{"compound": "amorphous InGaZnO4 of low density (5.24 g/cm³)", "system": "O atom (neighbours Ga at 1.75 Å (which has 4 O), Zn at 1.90 Å (4 O), In at 2.16 Å (4 O); 3.3 Å from the defect) at an O vacancy holding one H (charge -1; as H on metal; the missing O was bonded to 2 In and 2 Zn; nearest metals In at 1.7 Å, Zn at 1.8 Å, In at 2.1 Å, Zn at 2.3 Å and Ga at 3.4 Å)", "method": "LAK ΔSCF on r2SCAN geometries", "remark": "not checked against measurements; a learned potential made the glass; it may ionize in a larger cell; metals trap two of the electrons, and in HSE06 such forms are almost never as stable as charge +1; without the cell's charged background, about 0.2 eV higher per unit of positive charge", "core-electron binding energy shift ΔCEBE of O 1s from the O mean in the defect-free film [eV]": -0.48}
{"compound": "a-SiO2 with Si-CH3 species at an areal density of 4.1 nm⁻²", "system": "etch step (*O)3Si(CH3) + HF(g) + HF(g) → (*O)3SiF + CH4(g) + HF(g) (HF replacing CH3, with a second HF as the proton's relay), Si site with initial Si-O bond lengths of 1.62, 1.64 and 1.67 Å and Si-C of 1.85 Å, cleavage of the 1.85 Å bond, 1.45 nm² surface cell", "method": "HSE06-D3(BJ)//r2SCAN+rVV10 with a ωB97M-V cluster correction", "remark": "r2SCAN+rVV10 missed its lab check on barriers; may include the release of crowding strain; one patch of a glass that a learned potential made; one site of one small amorphous model", "activation energy from the adsorbed state [eV]": 2.48, "saddle-point energy relative to the separated-reactant asymptote [eV]": 1.65, "reverse activation barrier with respect to the adsorbed final state [eV]": 3.67}